Task: estimate the RPBE on r²SCAN geometries result for Hf diffusion by exchange with a vacancy in cubic W (tungsten) (Im-3m) (W-site substitutional–vacancy pair, vacancy also on the W site) (remark: not checked against measurements).
Answer: migration barrier (in all three dimensions) 1.70 eV, top of the highest hop in which the guest moves (above the lowest guest-vacancy pair) 1.04 eV and solute-vacancy binding energy (positive if they attract) 0.11 eV

Task: estimate the BEEF-vdW on rescaled rev-vdW-DF2 geometries result for Nb in place of one Ti atom 0.2 Å below the TiN(100) surface (remark: the same calculation in rev-vdW-DF2 missed its lab check on pure metals).
Answer: substitution energy (Nb taken from solid Nb, Ti returned to solid Ti) 1.30 eV

Task: estimate the rev-vdW-DF2 result for surface-bound SiH on the (100) facet of rhodium (surface cell area 1.16 nm²).
Answer: mean formation energy per adsorbate (0.9 per nm², against SiH4(g) and H2(g)) -2.55 eV, mean formation energy per adsorbate (5.2 per nm², against SiH4(g) and H2(g)) -2.66 eV, mean formation energy per adsorbate (7.7 per nm², against SiH4(g) and H2(g)) -2.63 eV, mean formation energy per adsorbate (10.3 per nm², against SiH4(g) and H2(g)) -2.44 eV, mean formation energy per adsorbate (12.0 per nm², against SiH4(g) and H2(g)) -2.23 eV and mean formation energy per adsorbate (13.8 per nm², against SiH4(g) and H2(g)) -2.01 eV

Q: What does optB88-vdW on rev-vdW-DF2 geometries give for an ordered monolayer of the alcohol C10H5F17O (R-OH → RO* + ½ H2, R = 1H,1H,2H,2H-perfluorodecyl) on (111) face of bare iridium (remark: this kind of calculation missed its lab check)?
A: The packing density with the lowest energy per molecule (out of 2.24, 2.62 and 3.14) is 3.14 molecules/nm².

Task: estimate the RPBE on rescaled r²SCAN geometries result for a B interstitial defect in hexagonal AlTi<sub>2</sub>N (P6<sub>3</sub>/mmc) (lowest-energy site, B coordinated by 3 Al and 6 Ti, referenced to α-rhombohedral B) (remark: not checked against measurements).
Answer: solution energy (without zero-point energy) 1.00 eV

Task: estimate the PBEsol result for cleavage fracture on (001) planes in tetragonal FePd (iron palladium) (P4/mmm) (Strukturbericht L1_0, initial layer spacing d = 1.86 Å across the cut, half-crystals ending in Fe and Pd respectively).
Answer: rigid separation energy (at a rigid opening of 0.15 Å) 0.130 J/m², rigid separation energy (at a rigid opening of 0.3 Å) 0.438 J/m², rigid separation energy (at a rigid opening of 0.45 Å) 0.847 J/m², rigid separation energy (at a rigid opening of 0.6 Å) 1.300 J/m², rigid separation energy (at a rigid opening of 0.8 Å) 1.905 J/m² and rigid separation energy (at a rigid opening of 1.05 Å) 2.585 J/m²

Task: estimate the HSE06 result for a N–Sr defect pair (N<sub>O</sub>–Sr<sub>Hf</sub>) in ferroelectric orthorhombic hafnium dioxide (charge 0, spin 1/2, on the O site with 3 Hf at a mean 2.10 Å, about C1 symmetry, nucleus: Hf with 7 O at 2.02 to 2.34 Å, 2.97 Å from the atom with the most spin) (remark: the electron may be partly the host's own).
Answer: net spin on the atom (in its Voronoi cell) 0.008 electrons, net p spin on the atom (in its PAW sphere) 0.001 electrons and net d spin on the atom (in its PAW sphere) 0.006 electrons

Q: What does binary-encounter-Bethe (BEB) theory on Hartree-Fock orbitals with an ωB97M-V threshold give for gaseous MoFCl4 (name: tetrachlorofluoromolybdenum) (remark: not checked against measurements; its ionization threshold is unsure)?
A: The electron-impact ionization rate coefficient (Maxwellian electrons, kT = 2 eV) is 2e-16 m³/s and the electron-impact ionization rate coefficient (Maxwellian electrons, kT = 3 eV) is 2.1e-15 m³/s.

Q: What does HSE06 ΔSCF on r²SCAN+rVV10 geometries give for a surface Si atom (bonded to Si and 2 Ge, and to C of the adsorbate; 2.0 Å below the adsorbate-free surface's top heavy atom) beside reacted MgCp2 (turned into C10H10ClMg (with Cl from the slab, on Cl and Si)) on Si0.5Ge0.5(100)-(2×1), with one Cl on each dimer atom (coverage 0.82 per nm²) (remark: its lab check passed, but had no case like this; one random arrangement of the alloy; other products may be lower)?
A: The core-level Si 2p3/2 binding energy (from the vacuum level of the adsorbate-free surface, calibrated to one measured line) is 105.64 eV and the core-level Si 2p3/2 binding-energy shift (relative to the substrate's own line) is 0.20 eV.

Q: What does LAK on r²SCAN geometries give for an O atom (bonded to 3 In and 1 Zn; 2.76 Å from the defect) at interstitial H (charge -1; as H on metal; nearest metals In at 1.7 Å, Zn at 2.2 Å, Ga at 3.0 Å, In at 3.1 Å and In at 3.5 Å) in amorphous In-Ga-Zn-O (In:Ga:Zn = 10:1:1) (remark: such values missed their lab check; a learned potential made the glass; usually not the lowest form at this charge; includes a lasting rearrangement of the glass; the sign means little, as η is near 1)?
A: The quadrupole coupling C_Q of ¹⁷O is 1.75 MHz.

Q: What does rev-vdW-DF2//r²SCAN+rVV10 give for the reaction Al-O-H* + Zr(NMe2)4 → Al-O-Zr(NMe2)3* + HNMe2 (next cycle's ligand exchange; following O-H* + AlMe3 → O-AlMe2* + CH4 and then O-AlMe2* + H2O → O-AlMe(OH)* + CH4 and then O-AlMe(OH)* + H2O → O-Al(OH)2* + CH4; the grafted Al is bonded to one O and one OH of the surface) on α-cristobalite SiO<sub>2</sub>(101) surface with 4.9 single silanol groups/nm² (1.63 nm² supercell) (remark: not checked against measurements; other bonds change too; the starting surface has a lower form)?
A: The reaction energy (from the separated reactants to the separated products) is -1.06 eV, the reaction energy (from the separated reactants to the adsorbed products, before desorption) is -2.78 eV and the desorption energy of the gaseous product is 1.72 eV.

Task: estimate the r²SCAN+rVV10 on r²SCAN geometries result for cleavage through a sheet of Fe on Ru sites in the (0001) plane of Ru (P63/mmc) (3.95 Fe per nm² or 1 per 4 primitive cells of the plane, neutral cell, cut between atomic planes 2.13 Å apart) (remark: not checked against measurements).
Answer: change in the rigid work of separation per Fe atom (from the pure crystal's) -0.58 eV, peak traction (in rigid separation, estimated at r2SCAN's peak opening) 39.5 GPa and relative change in the peak traction (from the pure crystal's, estimated at r2SCAN's peak opening) -5.9 %